Compound, Symmetry, System, Method, Remark, Result
In3GaSe3S, P3m1, +1.2% equibiaxial strain in (0001), PET-OMat-S+D3(BJ) (machine-learned potential), -, volume per atom 27.7 A^3/atom
Hf3Zr3N4O6, Cm, +1% strain applied along the [010] axis, HSE06@PBE, -, computed bandgap 4.32 eV
Hf2S2SeTe, Cm, -, DFT (LDA), doubtful: it includes the strain energy of another functional's geometry, formation enthalpy -1.36 eV per atom
ruthenium germanide RuGe, Pm-3m, -, PET-OMAD-S (machine-learned potential), without LO-TO splitting, maximum zone-center phonon frequency (no LO-TO splitting) 169 cm^-1
Na2CuGe2O6, P2_1/c, -, DFT-PBEsol, doubtful, hole effective mass (harmonic mean over directions) 9.193 mₑ
thallium iron fluoride Tl2FeF4, P4_122, -, DFT-r2SCAN, -, net spin moment 0.00 μB per atom
K2PtSeS, Pmmm, -2.4% biaxial strain in the (001) plane, PBE0@PBE, -, computed minimum direct band gap 3.353 eV
Ag4AlVO6, F222, on the lattice of Na4AlVO6, DFT-PBE, -, mean nearest-neighbour distance 2.015 angstrom; average of the 6 shortest interatomic distances from the Ag site 2.391 angstrom
BaSrTi2O6 (BST 50/50), Amm2, -, MACE-MPA-0 (machine-learned potential), -, formation enthalpy -3.26 eV per atom
Cu2GaBS4, I-4, -, PET-MAD-S 1.6 (machine-learned potential), without LO-TO splitting, maximum zone-center phonon frequency (no LO-TO splitting) 571 cm^-1
SnGe8Si, Cm, +1.5% equibiaxial strain in (001), SevenNet-0 (machine-learned potential), -, energy relative to the unstrained structure 1.858 meV/atom; mean in-plane stress (negative in compression) 0.828 GPa
InAl3P2Sb2, R3m, -, DFT-PBEsol, doubtful: it includes the strain energy of another functional's geometry, formation enthalpy -0.22 eV per atom